RaPbF4 [#129] by r2SCAN+rVV10 => monolayer EA 0.73 eV, vertical distance between the top and bottom atoms of a layer 8.28 Å, monolayer strain on release from the crystal -1.0 %, interlayer d-spacing of the bulk 10.25 Å, shortest distance between atoms in adjacent layers 3.36 Å
VI2 [P-3m1] by r2SCAN+U+rVV10 => monolayer EA 2.93 eV, vertical distance between the top and bottom atoms of a layer 3.29 Å, monolayer strain on release from the crystal 0.0 %, interlayer d-spacing of the bulk 6.76 Å, shortest distance between atoms in adjacent layers 4.21 Å
SrNi2Te3O8Cl2 [#14] by r2SCAN+U+rVV10 => monolayer EA 3.23 eV, vertical distance between the top and bottom atoms of a layer 7.30 Å, interlayer d-spacing of the bulk 9.11 Å, shortest distance between atoms in adjacent layers 3.48 Å
CuTeBr [P21/c] by r2SCAN+rVV10 => monolayer EA 5.38 eV, vertical distance between the top and bottom atoms of a layer 4.14 Å, interlayer d-spacing of the bulk 6.54 Å, shortest distance between atoms in adjacent layers 3.49 Å
ZnSbO2Cl [#11] by r2SCAN+rVV10 => monolayer EA 3.68 eV, vertical distance between the top and bottom atoms of a layer 5.65 Å, interlayer d-spacing of the bulk 5.69 Å, shortest distance between atoms in adjacent layers 3.14 Å
Zn(NO3)2·2H2O [#14] by r2SCAN+rVV10 => monolayer EA 3.69 eV, vertical distance between the top and bottom atoms of a layer 4.92 Å, interlayer d-spacing of the bulk 5.58 Å, shortest distance between atoms in adjacent layers 1.85 Å
C6H10MnN8O [P-1] by r2SCAN+rVV10 => monolayer EA 2.91 eV, monolayer total magnetic moment 0.00 μB per formula unit, vertical distance between the top and bottom atoms of a layer 10.71 Å, interlayer d-spacing of the bulk 8.34 Å, shortest distance between atoms in adjacent layers 1.78 Å
Tl2Bi2SnO6 [#147] by r2SCAN+rVV10 => monolayer EA 1.97 eV, vertical distance between the top and bottom atoms of a layer 5.74 Å, monolayer strain on release from the crystal 0.0 %, interlayer d-spacing of the bulk 7.13 Å, shortest distance between atoms in adjacent layers 3.65 Å
BaAg2(CO3)2 [P-3] by r2SCAN+rVV10 => monolayer EA 2.85 eV, vertical distance between the top and bottom atoms of a layer 3.55 Å, monolayer strain on release from the crystal -0.8 %, interlayer d-spacing of the bulk 6.16 Å, shortest distance between atoms in adjacent layers 2.79 Å
MoTe2 [#187] by r2SCAN+rVV10 => monolayer EA 3.91 eV, vertical distance between the top and bottom atoms of a layer 3.59 Å, monolayer strain on release from the crystal 0.0 %, interlayer d-spacing of the bulk 7.34 Å, shortest distance between atoms in adjacent layers 4.06 Å
Mn2PS6 [P-31m] by r2SCAN+rVV10 => monolayer EA 5.14 eV, monolayer total magnetic moment 5 μB per formula unit, vertical distance between the top and bottom atoms of a layer 2.56 Å, monolayer strain on release from the crystal -0.2 %, interlayer d-spacing of the bulk 5.65 Å, shortest distance between atoms in adjacent layers 3.61 Å
AlSbO3 [#148] by r2SCAN+rVV10 => monolayer EA 1.27 eV, vertical distance between the top and bottom atoms of a layer 4.01 Å, monolayer strain on release from the crystal 0.0 %, interlayer d-spacing of the bulk 6.77 Å, shortest distance between atoms in adjacent layers 3.94 Å
IrBrCl2 [#12] by r2SCAN+rVV10 => monolayer EA 4.00 eV, vertical distance between the top and bottom atoms of a layer 2.78 Å, interlayer d-spacing of the bulk 5.74 Å, shortest distance between atoms in adjacent layers 3.62 Å
Bi2Sn3Se6 [#166] by r2SCAN+rVV10 => monolayer EA 4.93 eV, vertical distance between the top and bottom atoms of a layer 17.43 Å, monolayer strain on release from the crystal -0.2 %, interlayer d-spacing of the bulk 20.15 Å, shortest distance between atoms in adjacent layers 3.66 Å
TaNSe [R-3m] by r2SCAN+rVV10 => monolayer EA 5.19 eV, vertical distance between the top and bottom atoms of a layer 6.24 Å, monolayer strain on release from the crystal 0.0 %, interlayer d-spacing of the bulk 9.50 Å, shortest distance between atoms in adjacent layers 3.83 Å
Lu2Te5O13 [P-1] by r2SCAN+rVV10 => monolayer EA 2.18 eV, vertical distance between the top and bottom atoms of a layer 10.69 Å, interlayer d-spacing of the bulk 10.40 Å, shortest distance between atoms in adjacent layers 2.66 Å